DFT results

GaCu$_{2}$Y$_{2}$ (Cmmm, #65) by SevenNet-0 (machine-learned potential) (remark: without LO-TO splitting) -> highest-frequency Γ mode without LO–TO splitting 203 cm-1
Al$_{3}$ZnCo$_{4}$ (P4/mmm, #123) by PBEsol (remark: without LO-TO splitting) -> highest-frequency Γ mode without LO–TO splitting 414 cm-1
Bi$_{2}$NiBa (Cmcm, #63) by PET-OMat-S (machine-learned potential) (remark: without LO-TO splitting) -> highest-frequency Γ mode without LO–TO splitting 172 cm-1
Pt$_{7}$Co (I4/mmm, #139) by PET-OMat-S (machine-learned potential) (remark: without LO-TO splitting) -> highest-frequency Γ mode without LO–TO splitting 190 cm-1
Ga$_{4}$Cd$_{3}$PtSr$_{2}$ (P$\bar{4}$m2, #115) by PET-OMat-S (machine-learned potential) (remark: without LO-TO splitting) -> highest-frequency Γ mode without LO–TO splitting 190 cm-1
AgRuW$_{2}$ (P4/mmm, #123) by PET-OMat-S (machine-learned potential) (remark: without LO-TO splitting) -> highest-frequency Γ mode without LO–TO splitting 221 cm-1
SnNi$_{9}$Fe$_{2}$ (P4/mmm, #123) by PBEsol (remark: without LO-TO splitting) -> highest-frequency Γ mode without LO–TO splitting 287 cm-1
Ti2NiCd5 (I4/mmm) by HSE06 (remark: without LO-TO splitting) -> highest-frequency Γ mode without LO–TO splitting 234 cm-1
Ni3Au2AgSb2 (Amm2) by PET-OMat-S (machine-learned potential) (remark: without LO-TO splitting) -> highest-frequency Γ mode without LO–TO splitting 235 cm-1
double perovskite TaLa$_{2}$LiO$_{6}$ by r²SCAN+D3(BJ)-ATM (remark: without LO-TO splitting) -> highest-frequency Γ mode without LO–TO splitting 743 cm-1
NiAuBa$_{2}$Sb$_{2}$ (P$\bar{6}$m2, #187) by HSE12 (remark: without LO-TO splitting) -> highest-frequency Γ mode without LO–TO splitting 168 cm-1
ZnCa$_{3}$O (Pm$\bar{3}$m, #221) by AM05 (remark: without LO-TO splitting) -> highest-frequency Γ mode without LO–TO splitting 283 cm-1
TeAsI (P3m1) by PBEsol+D3(BJ) (remark: without LO-TO splitting) -> highest-frequency Γ mode without LO–TO splitting 223 cm-1
ZrGeSi2O8 (P3) by rigid-ion Morse (force field) (remark: without LO-TO splitting) -> highest-frequency Γ mode without LO–TO splitting 1077 cm-1
C$_{6}$H$_{8}$I$_{4}$Hg$_{2}$N$_{2}$ (P$\bar{1}$, #2) by PET-MAD-S 1.6+D3(BJ) (machine-learned potential) (remark: without LO-TO splitting) -> highest-frequency Γ mode without LO–TO splitting 3146 cm-1
Sn$_{2}$CuNiPd$_{4}$ (Pmmm, #47) by MACE-MPA-0 (machine-learned potential) (remark: without LO-TO splitting) -> highest-frequency Γ mode without LO–TO splitting 193 cm-1